DFT results

ZnTiSi [Cmcm]; DFT-r2SCAN; density of states N(E) averaged over approximately EF ± 0.2 eV: 0.584 states/eV per atom; intraband plasma frequency ωp (isotropic average): 4.026 eV; bulk resistivity × MFP, directional mean: 13.85 10⁻¹⁶ Ω m²
ScSbO4 [Cmmm]; LAK; atomic volume: 12.0 Å3/atom
Bi2O2Se [I4/mmm], +1% (100) biaxial strain; DFT-HSE06; calculated minimum direct energy gap: 2.041 eV; total energy per atom referenced to zero strain: 1.708 meV per atom; direction-averaged in-plane stress σip (positive for tension): 1.472 GPa
3C-SiC [F-43m], under +2.25% shear between [110] and [001]; r2SCAN+D4; ε(0): 9.8; vs experiment: unstrained SiC (3C, F-43m): static permittivity 10
ZrHfS2Se2 [Cm], uniaxial strain ε = +1% along [010]; rev-vdW-DF2; atomic volume: 23.7 Å3/atom
Nb2Sc5O12 [C2/m]; MACE-MPA-0 (machine-learned potential); formation enthalpy: -3.29 eV per atom
ilmenite-type TiZnO3 [R-3], uniaxial strain ε = +2.25% along [0001]; PET-OMat-S+D3(BJ) (machine-learned potential); total energy per atom referenced to zero strain: 3.036 meV per atom; uniaxial stress (+ tensile, − compressive): 4.159 GPa
W5Ta3 [I-4m2]; DFT-HSE06; calculated band gap Eg: 0.00 eV
infinite-layer CuCaO2, +0.8% (110) biaxial strain; MS2; density of states N(E) averaged over approximately EF ± 0.2 eV: 0.173 states/eV per atom; average vF: 6.855 10⁵ m/s; total energy per atom referenced to zero strain: 1.470 meV per atom; direction-averaged in-plane stress σip (positive for tension): 2.311 GPa
HfCuSiP [P4/nmm]; DFT-r2SCAN; ρ_calc: 8.394 g cm⁻³; mean distance to the closest neighbouring atom: 2.505 angstrom; cell length a: 3.551 angstrom; unit cell dimension c: 9.445 angstrom; mean bond length between the Hf site and its 12 nearest neighbours: 2.867 angstrom
Cu2BaGeS3Se [P1]; DFT-PBEsol; Debye temperature from elastic constants: 243.1 K
Mo3VN4 [P-3m1]; MACE-MPA-0 (machine-learned potential) (remark: without LO-TO splitting); highest optical phonon frequency at Γ: 601 cm^-1